1. Sn3W(PO4)6 (R3): r2SCAN + spin-orbit coupling spin splitting of the valence band 7 meV, Δ_SO (conduction band) 0.48 eV, magnitude of the conduction-band spin splitting 10 meV, spin-splitting parameter α of the conduction band 0.09 eV Å
2. AmLiFrO3 (Cmcm, No. 63): r2SCAN meta-GGA 6d orbital population per Am atom (occupied states) 1.4, barycentre of the filled part of the Am 6d band referenced to the Fermi energy -3.98 eV, 5f orbital population per Am atom (occupied states) 6.0, barycentre of the filled part of the Am 5f band referenced to the Fermi energy -1.54 eV, 2p orbital population per O atom (occupied states) 4.9, barycentre of the filled part of the O 2p band referenced to the Fermi energy -3.26 eV
3. PtCs2F5 (P4/mmm, No. 123): HSE06 hybrid DFT calculated energy band gap 2.6 eV
4. Ag5ScY4 (P4/mmm, No. 123): r2SCAN meta-GGA real relative permittivity (n² − k²) at 633 nm -3.5, imaginary part of the dielectric function at 633 nm 6.4
5. ZrAs8O18 (C2/c, No. 15): r2SCAN meta-GGA 2p orbital population per O atom (occupied states) 4.9, O 2p-band center vs. VBM (occupied states) -3.02 eV
6. ScCuSrTeSe2 (Cmcm, No. 63): r2SCAN + spin-orbit coupling spin splitting of the valence band 0.00 meV, linear-in-k valence-band spin-splitting parameter 0.00 eV Å, magnitude of the conduction-band spin splitting 0.00 meV, spin-splitting parameter α of the conduction band 0.00 eV Å
7. AmNaBO3 (C2/m, No. 12): r2SCAN meta-GGA V_zz(B) 2.55 ×10²¹ V/m², electric field gradient asymmetry η at the boron nucleus 0.01, absolute value of the nuclear quadrupole coupling constant of boron 2.50 MHz, highest NQR transition frequency for B 1.25 MHz
8. PdMg6O8 (Fm-3m, No. 225): r2SCAN meta-GGA Bader partial charge averaged over Mg sites 1.75 e, Bader partial charge averaged over Pd sites 1.35 e, Bader partial charge averaged over O sites -1.48 e